Computed values

NaMnO2 (I41/amd) by r2SCAN+U -> crystallographic density Dx 4.29 g/cm3; vs experimental value: NaMnO2 (β, Pmmn): density = 4.2 g/cm³
MnCoN2 (R3m) by r²SCAN -> crystallographic density Dx 5.75 g/cm3, energy relative to competing phases 103 meV per atom, energy of cohesion 4.58 eV/atom, density of states at the Fermi energy 0.31 per eV per atom
PtSr (Pm-3m) by r²SCAN -> crystallographic density Dx 9.58 g/cm3, energy relative to competing phases 113 meV per atom, energy of cohesion 4.53 eV/atom, density of states at the Fermi energy 0.14 per eV per atom
Cr5SBr8 (C2/m) by r²SCAN -> crystallographic density Dx 4.11 g/cm3, energy relative to competing phases 35 meV per atom, energy of cohesion 3.18 eV/atom
Ca2Ge (Pnma) by r2SCAN+rVV10 -> crystallographic density Dx 3.08 g/cm3, energy relative to competing phases -75 meV per atom, energy of cohesion 3.56 eV/atom
NiCuK2Cl6 (P21/c) by r2SCAN+rVV10 -> crystallographic density Dx 3.12 g/cm3, energy of cohesion 3.37 eV/atom
Rb2C3O6 (P2/m) by r²SCAN -> crystallographic density Dx 2.66 g/cm3, energy of cohesion 5.31 eV/atom
C7H12N2Cl2 (C2/m) by r2SCAN+D4 -> crystallographic density Dx 1.39 g/cm3, energy relative to competing phases 238 meV per atom
ZnNiMn2As2 (C2) by r²SCAN -> crystallographic density Dx 6.88 g/cm3, energy relative to competing phases 150 meV per atom, energy of cohesion 3.29 eV/atom, density of states at the Fermi energy 0.09 per eV per atom
Sc2PbS4 (Pnma) by r2SCAN+rVV10 -> crystallographic density Dx 4.71 g/cm3, energy relative to competing phases -13 meV per atom, energy of cohesion 5.19 eV/atom; vs experimental value: Sc2PbS4 (orthorhombic): density = 4.711 g/cm³ (X-ray density)
Ta4ThC5 (P63/mmc), spin polarisation off by r²SCAN -> crystallographic density Dx 13.79 g/cm3, energy of cohesion 8.19 eV/atom, density of states at the Fermi energy 0.333 per eV per atom
K5Te3 (I4/mcm) by GGA-PBE -> crystallographic density Dx 2.85 g/cm3, energy relative to competing phases 86 meV per atom, energy of cohesion 2.35 eV/atom
InNi3H (Pm-3m) by r²SCAN -> crystallographic density Dx 9.35 g/cm3, energy relative to competing phases -38 meV per atom, energy of cohesion 3.88 eV/atom, density of states at the Fermi energy 0.19 per eV per atom
AlLaH6 (R-3m) by r²SCAN -> crystallographic density Dx 3.69 g/cm3, energy relative to competing phases -52 meV per atom, energy of cohesion 3.12 eV/atom
VRhSn (F-43m) by r²SCAN -> crystallographic density Dx 8.32 g/cm3, energy relative to competing phases 69 meV per atom, energy of cohesion 4.80 eV/atom
Au2La (P-62m) by r²SCAN -> crystallographic density Dx 12.38 g/cm3, energy relative to competing phases 22 meV per atom, energy of cohesion 4.46 eV/atom, density of states at the Fermi energy 0.72 per eV per atom
samarium orthoferrite (R3c) by r²SCAN -> crystallographic density Dx 7.25 g/cm3, energy relative to competing phases 38 meV per atom; vs experimental value: SmFeO3 (perovskite, Pnma): density = 7.257 g/cm³ (from unit-cell volume)
Cu2CaS2 (P-3m1) by r²SCAN -> crystallographic density Dx 4.49 g/cm3, energy relative to competing phases 17 meV per atom, energy of cohesion 4.26 eV/atom
MoBrF2 (C2/m) by r2SCAN+rVV10 -> crystallographic density Dx 4.74 g/cm3, energy relative to competing phases 65 meV per atom, energy of cohesion 4.24 eV/atom
(P4S3)(NH3) (P21/m) by r2SCAN+D4 -> crystallographic density Dx 1.91 g/cm3, energy relative to competing phases 29 meV per atom
KB2F7 (P21/c) by r²SCAN -> crystallographic density Dx 2.40 g/cm3, energy relative to competing phases 4 meV per atom, energy of cohesion 5.09 eV/atom
AlMoFe2 (Fm-3m) by r²SCAN -> crystallographic density Dx 7.51 g/cm3, energy relative to competing phases 96 meV per atom, energy of cohesion 4.75 eV/atom, density of states at the Fermi energy 0.54 per eV per atom
cobalt(III) fluoride (Imma) by r2SCAN+U -> crystallographic density Dx 3.84 g/cm3, energy relative to competing phases 13 meV per atom; vs experimental value: CoF3 (hexagonal, R-3c): density = 3.88 g/cm³
Heusler ScPd2In (Fm-3m) by r²SCAN -> crystallographic density Dx 8.88 g/cm3, energy of cohesion 4.54 eV/atom, density of states at the Fermi energy 0.48 per eV per atom